Calculated properties

[r2SCAN shifted to the HSE06 gap] rhombohedral NbInF₆ (space group R3̄, no. 148): real part of the refractive index at 589 nm with the electric field perpendicular to c = 1.70, c-axis refractive index at 589 nm = 1.73
[r2SCAN] rhombohedral Zn₈Au₆Ge (space group R3̄, no. 148): CIELAB lightness L* = 86, a* (CIELAB colour) = 2, b* = 1, CIELAB chroma C* = 2
[r2SCAN] Ba2V2O7 (space group P-1): conduction-band effective mass = 13.00 m_e
[r2SCAN] monoclinic In₂Zn₄Y₃ (space group C2/m, no. 12): single-crystal elastic constant C11 = 136 GPa, single-crystal elastic constant C12 = 48.3 GPa, single-crystal elastic constant C13 = 35.5 GPa, single-crystal elastic constant C22 = 151 GPa, single-crystal elastic constant C23 = 39.6 GPa, single-crystal elastic constant C33 = 129 GPa
[r2SCAN] tetragonal AgY₂Ge₂ (space group P4/mbm, no. 127): mean atoms-in-molecules (AIM) charge on Y = 1.62 e, mean atoms-in-molecules (AIM) charge on Ag = -0.72 e, mean atoms-in-molecules (AIM) charge on Ge = -1.26 e
[r2SCAN] orthorhombic Au₃Ag₃Pt₂ (space group Pmmm, no. 47): shortest Ag–Ag distance = 2.80 Å, Ag–Au nearest-neighbor distance = 2.80 Å, Pt–Au nearest-neighbor distance = 2.80 Å
[r2SCAN] NiRu5Al6 (space group Immm), 99Ru Mössbauer spectrum: mean IS (vs. metallic Ru) = -0.40 mm/s
[r2SCAN+rVV10] orthorhombic BiN₂F₅ (space group Immm, no. 71): mean atoms-in-molecules (AIM) charge on Bi = 3.00 e, mean atoms-in-molecules (AIM) charge on N = 0.00 e, mean atoms-in-molecules (AIM) charge on F = -0.60 e